Computed values

RuNiSi(10-10) surface (P-62m, no. 189), 11.5 Å thick film by GGA-PBEsol -> surface formation energy 2.3 J m-2
SnGe₂SeTe₂(11-20) surface (P3m1, no. 156), 8.4 Å thick film by rSCAN (remark: doubtful: it includes the strain energy of another functional's geometry) -> surface formation energy 0.2 J m-2